Computed values

## orthorhombic Ta3N5, Ru interstitial defect, with the pure elements as reservoirs
r2SCAN with HSE06 band edges results
remark: a lower state may be missing; not checked against measurements
defect formation energy E^f for a mid-gap Fermi level: 1.01 eV
most stable charge state with the Fermi level at midgap: 2 e

## wurtzite CdS, Ag incorporated on the Cd sublattice, with the pure elements as reservoirs
rev-vdW-DF2 with HSE06 band edges results
remark: not checked against measurements
defect formation energy E^f for a mid-gap Fermi level: 1.88 eV
most stable charge state with the Fermi level at midgap: -1 e

## wurtzite CdSe, Mg incorporated on the Cd sublattice, with the pure elements as reservoirs
r2SCAN+rVV10 with HSE06 band edges results
remark: not checked against measurements
defect formation energy E^f for a mid-gap Fermi level: -1.43 eV
most stable charge state with the Fermi level at midgap: 0.00 e

## YAG (Y3Al5O12) [Ia-3d], Ti on Y's site, with the pure elements as reservoirs
r2SCAN with HSE06 band edges results
remark: not checked against measurements
defect formation energy E^f for a mid-gap Fermi level: 2.84 eV
most stable charge state with the Fermi level at midgap: 1 e

## zinc-blende InSb [F-43m], Ga on In's site, with the pure elements as reservoirs
r2SCAN+rVV10 with HSE06 band edges results
remark: an unsure finite-size correction; not checked against measurements
defect formation energy E^f for a mid-gap Fermi level: 0.10 eV
most stable charge state with the Fermi level at midgap: 0.00 e

## zinc-blende GeSi [F-43m], interstitial Ni, with the pure elements as reservoirs
r2SCAN with HSE06 band edges results
remark: a lower state may be missing; not checked against measurements
defect formation energy E^f for a mid-gap Fermi level: 1.11 eV
most stable charge state with the Fermi level at midgap: 0.00 e

## cubic SrTiO3 [Pm-3m], Ru interstitial defect, with the pure elements as reservoirs
rev-vdW-DF2 with HSE06 band edges results
remark: a lower state may be missing; not checked against measurements
defect formation energy E^f for a mid-gap Fermi level: 4.20 eV
most stable charge state with the Fermi level at midgap: 3 e

## rutile SnO2 [P4_2/mnm], S incorporated on the O sublattice, with the pure elements as reservoirs
rev-vdW-DF2 with HSE06 band edges results
remark: not checked against measurements
defect formation energy E^f for a mid-gap Fermi level: 4.41 eV
most stable charge state with the Fermi level at midgap: 0.00 e